{"formula": "ZnFeVO₄", "sg": "C2/m", "xc": "r2SCAN+U and HSE06", "frequency of the strongest IR mode [cm^-1]": 412, "band strength A of the most intense IR absorption [km/mol]": 1016, "total infrared absorption intensity [km/mol]": 5401, "highest polar longitudinal optical phonon frequency [cm^-1]": 677}
{"formula": "CsDyCdTe₃", "sg": "Cmcm", "xc": "r2SCAN+rVV10 and r2SCAN", "frequency of the strongest IR mode [cm^-1]": 96, "band strength A of the most intense IR absorption [km/mol]": 258, "total infrared absorption intensity [km/mol]": 732, "highest polar longitudinal optical phonon frequency [cm^-1]": 174}
{"formula": "tavorite-type NaFe(SO₄)F", "xc": "r2SCAN+U and HSE06", "frequency of the strongest IR mode [cm^-1]": 1091, "band strength A of the most intense IR absorption [km/mol]": 981, "total infrared absorption intensity [km/mol]": 3895, "highest polar longitudinal optical phonon frequency [cm^-1]": 1193}
{"formula": "MgTaF₆", "sg": "C2/m", "xc": "r2SCAN and HSE06", "frequency of the strongest IR mode [cm^-1]": 539, "band strength A of the most intense IR absorption [km/mol]": 606, "total infrared absorption intensity [km/mol]": 2552, "highest polar longitudinal optical phonon frequency [cm^-1]": 669}
{"formula": "Ag₂MnSiS₄", "sg": "I4̄2m", "xc": "r2SCAN and HSE06", "frequency of the strongest IR mode [cm^-1]": 477, "band strength A of the most intense IR absorption [km/mol]": 1296, "total infrared absorption intensity [km/mol]": 2637, "highest polar longitudinal optical phonon frequency [cm^-1]": 527}
{"formula": "SrAl2O4", "sg": "C2", "xc": "r²SCAN", "frequency of the strongest IR mode [cm^-1]": 658, "band strength A of the most intense IR absorption [km/mol]": 387, "total infrared absorption intensity [km/mol]": 4178, "highest polar longitudinal optical phonon frequency [cm^-1]": 946}
{"formula": "BaZnS₂", "sg": "Pnma", "xc": "r2SCAN+rVV10 and r2SCAN", "frequency of the strongest IR mode [cm^-1]": 169, "band strength A of the most intense IR absorption [km/mol]": 471, "total infrared absorption intensity [km/mol]": 1266, "highest polar longitudinal optical phonon frequency [cm^-1]": 370}
{"formula": "Ge₅F₁₂", "sg": "P2₁/c", "xc": "r2SCAN+rVV10 and r2SCAN", "frequency of the strongest IR mode [cm^-1]": 506, "band strength A of the most intense IR absorption [km/mol]": 848, "total infrared absorption intensity [km/mol]": 6255, "highest polar longitudinal optical phonon frequency [cm^-1]": 693}
{"formula": "Zn2InGaO5", "sg": "P63/mmc", "xc": "r²SCAN", "frequency of the strongest IR mode [cm^-1]": 347, "band strength A of the most intense IR absorption [km/mol]": 1573, "total infrared absorption intensity [km/mol]": 5108, "highest polar longitudinal optical phonon frequency [cm^-1]": 636}
{"formula": "NiV₂O₆", "sg": "C2/c", "xc": "r2SCAN+U and HSE06", "frequency of the strongest IR mode [cm^-1]": 671, "band strength A of the most intense IR absorption [km/mol]": 4676, "total infrared absorption intensity [km/mol]": 10075, "highest polar longitudinal optical phonon frequency [cm^-1]": 1044}
{"formula": "FeSb(PO₄)₂", "sg": "P2₁/m", "xc": "r2SCAN+U+rVV10 and HSE06", "frequency of the strongest IR mode [cm^-1]": 1070, "band strength A of the most intense IR absorption [km/mol]": 2813, "total infrared absorption intensity [km/mol]": 12198, "highest polar longitudinal optical phonon frequency [cm^-1]": 1218}
{"formula": "BaAgF5", "sg": "P-1", "xc": "r²SCAN", "frequency of the strongest IR mode [cm^-1]": 566, "band strength A of the most intense IR absorption [km/mol]": 276, "total infrared absorption intensity [km/mol]": 1277, "highest polar longitudinal optical phonon frequency [cm^-1]": 617}
{"formula": "CaMgCoF₆", "sg": "P3̄1c", "xc": "r2SCAN+U and HSE06", "frequency of the strongest IR mode [cm^-1]": 389, "band strength A of the most intense IR absorption [km/mol]": 925, "total infrared absorption intensity [km/mol]": 2269, "highest polar longitudinal optical phonon frequency [cm^-1]": 559}
{"formula": "HfV₂O₆", "sg": "Cm", "xc": "r2SCAN+U and HSE06", "frequency of the strongest IR mode [cm^-1]": 595, "band strength A of the most intense IR absorption [km/mol]": 2211, "total infrared absorption intensity [km/mol]": 12777, "highest polar longitudinal optical phonon frequency [cm^-1]": 929}
{"formula": "La₄Mn₅Si₄O₂₂", "sg": "C2/m", "xc": "r2SCAN+U and PBEsol+U", "frequency of the strongest IR mode [cm^-1]": 458, "band strength A of the most intense IR absorption [km/mol]": 5365, "total infrared absorption intensity [km/mol]": 30746, "highest polar longitudinal optical phonon frequency [cm^-1]": 1126}
{"formula": "KNaLaNbO5", "sg": "P4/nmm", "xc": "r²SCAN", "frequency of the strongest IR mode [cm^-1]": 362, "band strength A of the most intense IR absorption [km/mol]": 1719, "total infrared absorption intensity [km/mol]": 6098, "highest polar longitudinal optical phonon frequency [cm^-1]": 856}